Calculated properties

GeSb<sub>6</sub> [R-3m, no. 166] / r2SCAN+rVV10 / formation enthalpy 0.10 eV/atom
Ti<sub>5</sub>C<sub>4</sub>N [Cmcm, no. 63] / r²SCAN / formation enthalpy -1.20 eV/atom
AsP<sub>3</sub>S<sub>6</sub> [P2<sub>1</sub>/m, no. 11] / HSE06+D3 / atomic volume 24.2 A^3/atom
RaCN2 [R-3m], (01-12) surface / r2SCAN+rVV10 / specific surface energy 0.30 J/m2
NbMnSb [P4/nmm, no. 129] / r²SCAN / largest atomic magnetic moment 4.05 Bohr magnetons / spontaneous magnetization 0.00 T / modulus of the electron spin polarization P(E<sub>F</sub>) 0.00 % / energy advantage of parallel spin alignment over the best alternative arrangement -89.8 meV per magnetic atom
RbKNaTlF6 [P21] / HSEsol / computed direct gap E<sub>g</sub>^dir 5.82 eV / computed band gap including spin-orbit coupling 5.69 eV / crystal density 4.34 g/cm3 / ΔE vs. competing phases 42 meV per atom
Cs<sub>3</sub>Al<sub>12</sub>O<sub>4</sub>N<sub>10</sub> [P-42m, no. 111] / r2SCAN+rVV10 / crystal density 3.19 g/cm3 / ΔE vs. competing phases 121 meV per atom / cohesive energy per atom 5.50 eV/atom / density of states at the Fermi level 0.08 per eV per atom
Sc<sub>2</sub>Zr<sub>3</sub>Hg<sub>4</sub>B<sub>8</sub> [P-3m1, no. 164] / r²SCAN / net magnetization 0.00 μ_B/atom
LaSCl [P4/nmm], (101) surface / r²SCAN / ionisation energy 6.24 eV
Rh<sub>8</sub>Zn<sub>6</sub>Te [P4/mmm, no. 123] / r²SCAN / net magnetization 0.00 μ_B/atom
Ru4AlGe3 [Pmmm] / r²SCAN / crystal density 10.01 g/cm3 / ΔE vs. competing phases 13 meV per atom / cohesive energy per atom 5.43 eV/atom / density of states at the Fermi level 0.21 per eV per atom
Ag<sub>2</sub>HgGeS<sub>4</sub> [Pc, no. 7] / HSE06 / net magnetization 0.00 μ_B/atom